DFT results

With r2SCAN+rVV10, we obtain for HfF3 in Pm-3m a net magnetization of 0.23 μ_B/atom.
With DFT (r2SCAN), we obtain for hexagonal ScZrP2 in #194 a net magnetization of 0.00 μ_B/atom.
With DFT (PBEsol), we obtain for hexagonal Tc2OsC in #187 a net magnetization of 0.00 μ_B/atom.
Calculations on NF3 in Fd-3 with rev-vdW-DF2 yield a net magnetization of 0.00 μ_B/atom.
With r2SCAN+U, we obtain for rhombohedral MgMnAl2O6 in #146 (remark: the magnetic order is undecided) a net magnetization of 0.30 μ_B/atom.
Calculations on Ra2PbTiO6 in Amm2 with DFT (r2SCAN) yield a net magnetization of 0.00 μ_B/atom.
Calculations on orthorhombic LaGe in #63 with DFT (r2SCAN) yield a net magnetization of 0.00 μ_B/atom.
Calculations on MnCoP8 in C2/c with DFT (PBEsol) yield a net magnetization of 0.00 μ_B/atom.
With DFT (r2SCAN), we obtain for orthorhombic ScGaTi2Ta2O12 in #35 a net magnetization of 0.00 μ_B/atom.
With r2SCAN+rVV10, we obtain for tetragonal TlIn3F6 in #123 a net magnetization of 0.00 μ_B/atom.
With DFT (r2SCAN), we obtain for cubic Mg2PtGa in #216 a net magnetization of 0.00 μ_B/atom.
With DFT (r2SCAN), we obtain for tetragonal HfTaNi in #127 a net magnetization of 0.00 μ_B/atom.
With DFT (r2SCAN), we obtain for tetragonal Mn2NSe in #122 a net magnetization of 0.00 μ_B/atom.
Calculations on monoclinic Cu2Pd3O8 in #12 with r2SCAN+U yield a net magnetization of 0.00 μ_B/atom.
With r2SCAN+U, we obtain for rhombohedral ZnCr(BO3)2 in #148 a net magnetization of 0.20 μ_B/atom.
Calculations on monoclinic LaIrB in #14 with DFT (r2SCAN) yield a net magnetization of 0.00 μ_B/atom.
Calculations on triclinic CsNiO2 in #1 with r2SCAN+U yield a net magnetization of 0.05 μ_B/atom.
Calculations on ThC2 in I4/mmm with DFT (r2SCAN) yield a net magnetization of 0.00 μ_B/atom.
Calculations on tetragonal Y4Co3Ga16 in #123 with DFT (r2SCAN) yield a net magnetization of 0.00 μ_B/atom.
With r2SCAN+rVV10, we obtain for rhombohedral K2Ba4Zn5Sn29 in #160 a net magnetization of 0.00 μ_B/atom.
Calculations on orthorhombic SrIr2O7 in #74 with DFT (r2SCAN) yield a net magnetization of 0.20 μ_B/atom.
Calculations on KInSb4 in C2 with r2SCAN+rVV10 yield a net magnetization of 0.00 μ_B/atom.
Calculations on tetragonal LuZrHgIn5 in #123 with DFT (r2SCAN) yield a net magnetization of 0.00 μ_B/atom.
Calculations on monoclinic Na3SrFe2(PO4)3 in #15 with r2SCAN+U yield a net magnetization of 0.00 μ_B/atom.
With DFT (r2SCAN), we obtain for NaTl-type LiZn in Fd-3m a net magnetization of 0.00 μ_B/atom.
Calculations on rhombohedral HfSnS3 in #148 with DFT (r2SCAN) yield a net magnetization of 0.00 μ_B/atom.
With DFT (PBEsol), we obtain for monoclinic Th3PaC4 in #12 a net magnetization of 0.00 μ_B/atom.
Calculations on monoclinic Ti5O8 in #8 with DFT (r2SCAN) yield a net magnetization of 0.00 μ_B/atom.
Calculations on orthorhombic BaCa2Bi3 in #65 with rev-vdW-DF2 yield a net magnetization of 0.00 μ_B/atom.
Calculations on orthorhombic ScZr2N2 in #71 with DFT (r2SCAN) yield a net magnetization of 0.00 μ_B/atom.
Calculations on GaZr6N4 in Cmcm with DFT (r2SCAN) yield a net magnetization of 0.00 μ_B/atom.
Calculations on orthorhombic HgZn2Se3 in #44 with r2SCAN+rVV10 yield a net magnetization of 0.00 μ_B/atom.